First-principles data

According to r2SCAN+rVV10 with HSE06 band edges, Ge vacancy in β-GeSe2 [P21/c] (site 4e at 0.17 0.15 0.28, in the growth that favours it most) (remark: further charges may be stable) has a formation energy with Fermi level at valence band top (charge +2) of 0.62 eV, a formation energy with Fermi level at valence band top (charge +1) of 0.73 eV, a formation energy with Fermi level at valence band top (charge 0) of 0.89 eV, a formation energy with Fermi level at valence band top (charge -1) of 3.02 eV, a formation energy with Fermi level at valence band top (charge -2) of 4.73 eV and a formation energy with Fermi level at valence band top (charge -3) of 7.86 eV. At the DFT-r2SCAN level, the AgPd(SO4)2 (1 0 0) surface [C2/m] (top layer O, then O and S, from the bulk band edges) shows an electron affinity of 7.53 eV. At the r2SCAN with HSE06 band edges level, sulfur replacing fluorine (S_F) in YInF6 [Fm-3m] (remark: further charges may be stable) shows a transition level above valence band (0/-1) of 5.09 eV and a transition level below conduction band (0/-1) of 3.20 eV. At the DFT-HSE06 level, diffusion of aluminum-site scandium via aluminum vacancies in zinc-blende AlAs (q=-3) shows a migration barrier (in all three dimensions) of 1.83 eV and a top of the highest hop in which the guest moves of 0.43 eV. According to DFT-r2SCAN, a self-trapped hole in MgCd2ZnO4 [Imma] (remark: no self-trapped carrier was found) has a trapping energy of 0.00 eV. At the DFT-r2SCAN level, the black ZnP2 (1 0 0) surface (top layer Zn, then P, from the bulk band edges) shows an electron affinity of 3.55 eV. According to r2SCAN+rVV10 with HSE06 band edges, a tellurium-site vacancy (V_Te) in ordered CdTe0.25Se0.75 [Pmm2] (remark: further charges may be stable) has a transition level above valence band (+2/0) of 0.79 eV and a transition level below conduction band (+2/0) of 0.50 eV. According to DFT-r2SCAN, the (001) surface of Al7BN8 [Cm] (ending in N over Al2N, from the bulk band edges) has an ionization potential of 5.81 eV. According to r2SCAN+rVV10, ZrTeSeS [P2_1/m] has a computed band gap with spin-orbit coupling of 0.00 eV. According to DFT-HSE06, a random substitutional alloy of RuHf0.5Si0.5 [Pm-3m] has a computed band gap of 0.38 eV. According to r2SCAN with HSE06 band edges, a native magnesium interstitial (Mg_i) in Mg3BiN [Pm-3m] (remark: further charges may be stable) has a transition level above valence band (+2/+1) of 1.25 eV, a transition level below conduction band (+2/+1) of 0.02 eV, a transition level above valence band (+1/0) of 1.26 eV and a transition level below conduction band (+1/0) of 0.00 eV. According to DFT-r2SCAN, the (010) surface of CaV4O8 [Cm] (ending in CaV4O8 over CaV4O8) has an outer atoms move out from slab middle (Ca) of 0.30 Å.